Q: What does PET-OMat-S (machine-learned potential) give for tellurium-site selenium (Se(Te)) in stannite-type CdCu2SiTe4 (substituted fraction x = 1/16)?
A: The energy of substitution is -0.30 eV.

Q: What does r2SCAN+rVV10 give for Si substituting for P in chalcopyrite CdGeP2 [I-42d] (1 in 16)?
A: The energy of substitution is 1.56 eV.

Q: What does PET-OMat-S+D3(BJ) (machine-learned potential) give for selenium-site arsenic (As(Se)) in ZnCdSSe [No. 31] (substituted fraction x = 1/8)?
A: The energy of substitution is 1.73 eV.

Q: What does OFR2 give for gallium-site iridium (Ir(Ga)) in zinc blende GaSb (substituted fraction x = 1/16) (remark: doubtful: it includes the strain energy of another functional's geometry)?
A: The energy of substitution is 1.76 eV.

Q: What does GGA-PBEsol give for titanium-site tin (Sn(Ti)) (14-fold site) in Ti4GeN2 [No. 63] (substituted fraction x = 1/24)?
A: The energy of substitution is 3.80 eV.

Q: What does r²SCAN give for carbon-site germanium (Ge(C)) in Pt2LaB2C [No. 139] (substituted fraction x = 1/5)?
A: The energy of substitution is 2.52 eV.

Task: estimate the HSE06+D3(BJ) result for selenium-site sulfur (S(Se)) in GaPSe4 [No. 112] (substituted fraction x = 1/32) (remark: doubtful: it includes the strain energy of another functional's geometry).
Answer: energy of substitution -0.35 eV

Q: What does r2SCAN+rVV10 give for germanium-site lead (Pb(Ge)) in K3GeSe3 [No. 12] (substituted fraction x = 1/4)?
A: The energy of substitution is 0.85 eV.

Task: estimate the PET-OMat-S (machine-learned potential) result for silicon-site chromium (Cr(Si)) in Zr2Si [No. 140] (substituted fraction x = 1/8).
Answer: energy of substitution 3.15 eV

Q: What does optB88-vdW give for Y substituting for Zr in Zr2PdAl3 [R-3m] (1 in 8) (remark: doubtful: it includes the strain energy of another functional's geometry)?
A: The energy of substitution is 0.12 eV.

Q: What does GGA-PBEsol give for tin-site gallium (Ga(Sn)) in Sn2IrZr6 [No. 189] (substituted fraction x = 1/6)?
A: The energy of substitution is 0.32 eV.

Q: What does MACE-MPA-0 (machine-learned potential) give for germanium-site indium (In(Ge)) in TaTi2Ge [No. 123] (substituted fraction x = 1/8)?
A: The energy of substitution is 1.19 eV.

Q: What does r2SCAN+SOC give for zinc-site copper (Cu(Zn)) in ZnRh2Ta [No. 139] (substituted fraction x = 1/8) (remark: doubtful: it includes the strain energy of another functional's geometry)?
A: The energy of substitution is 0.49 eV.

Q: What does r2SCAN+rVV10 give for Ge substituting for Al in K3AlO3 [C2/m] (1 in 4)?
A: The energy of substitution is 4.45 eV.

Q: What does r²SCAN give for carbon-site nitrogen (N(C)) (site 1 of 3) in Zr6C5 [No. 12] (substituted fraction x = 1/15)?
A: The energy of substitution is -1.99 eV.

Task: estimate the PET-OMAD-S (machine-learned potential) result for gold-site mercury (Hg(Au)) (site 2 of 3) in CuAu3 [No. 12] (substituted fraction x = 1/24).
Answer: energy of substitution 0.17 eV